Computed values

| formula | symmetry | system | functional | remark | result | experimental value |
|---|---|---|---|---|---|---|
| Ag2ClBr | P3m1 | - | optB88-vdW | - | lowest optical phonon at the zone centre (negative if imaginary) 20.74 cm⁻¹ | - |
| HfMoO5 | C2/m | -1.6% uniaxial strain along [100] | DFT (PBEsol) | - | lowest optical phonon at the zone centre (negative if imaginary) 45.33 cm⁻¹ | - |
| delta-AuSn | P6_3/mmc | - | DFT (PBE) | doubtful: the differences between the cells may be largely numerical noise or rounding | lowest optical phonon at the zone centre (negative if imaginary) 52.67 cm⁻¹ | - |
| 2H-WSe2 | - | at 6 GPa | optB86b-vdW | - | lowest optical phonon at the zone centre (negative if imaginary) 36.88 cm⁻¹ | - |
| CuAu-type LiBi | - | +2.4% uniaxial strain along [100], other dimensions held | MACE-MPA-0 (machine-learned potential) | - | lowest optical phonon at the zone centre (negative if imaginary) 151.3 cm⁻¹ | - |
| MnPtNi6 | P4/mmm | - | PET-OMat-S (machine-learned potential) | - | lowest optical phonon at the zone centre (negative if imaginary) 116.2 cm⁻¹ | - |
| defect chalcopyrite HgGa2S4 | I-4 | -1% uniaxial strain along [001] | DFT (PBEsol) | - | lowest optical phonon at the zone centre (negative if imaginary) 58.85 cm⁻¹; mean electronic relative permittivity 6.919; long-wavelength refractive index (mean over directions) 2.630 | unstrained HgGa2S4 (I-4): refractive index 2.56 (at 1064 nm, in the basal plane, 298 K) |
| CoAl3 | Pm-3m | - | AM05 | - | lowest optical phonon at the zone centre (negative if imaginary) 157.8 cm⁻¹ | - |
| B2NAs | P-4m2 | on the lattice of B2NP | MACE-MPA-0 (machine-learned potential) | doubtful: it relaxed to a cell whose proportions differ from the given one's by over 8% | lowest optical phonon at the zone centre (negative if imaginary) 301.5 cm⁻¹ | - |
| Sn2Hg3Zn3S8 | P3m1 | - | PET-OMAD-S (machine-learned potential) | - | lowest optical phonon at the zone centre (negative if imaginary) -28.82 cm⁻¹ | - |
| PtPdSi2 | Pmn21 | - | PET-OMat-S (machine-learned potential) | - | lowest optical phonon at the zone centre (negative if imaginary) 45.05 cm⁻¹ | - |
| C15 CaPd2 | Fd-3m | at 8 GPa | MACE-MPA-0 (machine-learned potential) | - | lowest optical phonon at the zone centre (negative if imaginary) 68.54 cm⁻¹ | - |
| MgLiBi | F-43m | - | DFT (PBEsol) | - | lowest optical phonon at the zone centre (negative if imaginary) 127.8 cm⁻¹ | - |
| Bi2Te3 | R-3m | -1.2% biaxial strain in the (0001) plane | GFN1-xTB (tight binding) | - | lowest optical phonon at the zone centre (negative if imaginary) 45.44 cm⁻¹ | - |
| SiGe | P3m1 | -2% uniaxial strain along [0001] | PET-OMAD-S (machine-learned potential) | - | lowest optical phonon at the zone centre (negative if imaginary) 58.08 cm⁻¹ | - |
| Cd3SSeTe | P3m1 | +3% biaxial strain in the (0001) plane, other dimensions held | Stillinger-Weber (force field) | - | lowest optical phonon at the zone centre (negative if imaginary) 53.31 cm⁻¹ | - |
| ZrSSe | P3m1 | +2.4% uniaxial strain along [11-20], other dimensions held | GFN1-xTB (tight binding) | doubtful: it relaxed to a cell whose proportions differ from the given one's by over 8% | lowest optical phonon at the zone centre (negative if imaginary) 112.3 cm⁻¹ | - |
| KLaSn2O6 | P4/mmm | - | r2SCAN meta-GGA | - | lowest optical phonon at the zone centre (negative if imaginary) 59.31 cm⁻¹ | - |
| WNb2 | P-3m1 | +1% biaxial strain in the (0001) plane, other dimensions held | PET-OMAD-S (machine-learned potential) | - | lowest optical phonon at the zone centre (negative if imaginary) 124.2 cm⁻¹ | - |
| SiC | R-3m | -0.8% uniaxial strain along [11-20] | AM05 | - | lowest optical phonon at the zone centre (negative if imaginary) 190.9 cm⁻¹ | - |
| Sr3TiO5 | I4/mcm | - | MACE-MPA-0 (machine-learned potential) | - | lowest optical phonon at the zone centre (negative if imaginary) -87.29 cm⁻¹ | - |
| Cs2FBr | R-3m | on the lattice of Cs2FCl | PET-MAD-S 1.6 (machine-learned potential) | - | lowest optical phonon at the zone centre (negative if imaginary) 58.98 cm⁻¹ | - |
| WMoO6 | Pmm2 | - | PET-OMat-S (machine-learned potential) | - | lowest optical phonon at the zone centre (negative if imaginary) -278.1 cm⁻¹ | - |
| TaScS2 | P-6m2 | - | PET-OMAD-S (machine-learned potential) | - | lowest optical phonon at the zone centre (negative if imaginary) -43.64 cm⁻¹ | - |
| Hg7S5Se2 | I-4m2 | - | PET-MAD-S 1.6+D3(BJ) (machine-learned potential) | - | lowest optical phonon at the zone centre (negative if imaginary) 17.04 cm⁻¹ | - |
| Mg3Zn2CdS3Se3 | P31m | - | DFT (PBEsol) | - | lowest optical phonon at the zone centre (negative if imaginary) 60.93 cm⁻¹; mean electronic relative permittivity 5.585; long-wavelength refractive index (mean over directions) 2.363 | - |
| Sn3PtS7Se | R3m | +1% uniaxial strain along [0001], other dimensions held | DFT (PBEsol) | - | lowest optical phonon at the zone centre (negative if imaginary) 63.32 cm⁻¹ | - |
| CuInC2O6 | R-3 | - | MACE-MPA-0 (machine-learned potential) | - | lowest optical phonon at the zone centre (negative if imaginary) 87.31 cm⁻¹ | - |
| alpha-CuInSe2 | - | -2% uniaxial strain along [001] | MACE-MPA-0+D3(BJ) (machine-learned potential) | - | lowest optical phonon at the zone centre (negative if imaginary) 51.69 cm⁻¹ | - |
| SnAl2 | Immm | - | PET-MAD-S 1.6 (machine-learned potential) | - | lowest optical phonon at the zone centre (negative if imaginary) 75.00 cm⁻¹ | - |
| Sc2GeHfO7 | Cm | - | DFT (PBE) | - | lowest optical phonon at the zone centre (negative if imaginary) 87.99 cm⁻¹ | - |
| HgTe | P6_3mc | - | r2SCAN meta-GGA | - | lowest optical phonon at the zone centre (negative if imaginary) 20.41 cm⁻¹ | - |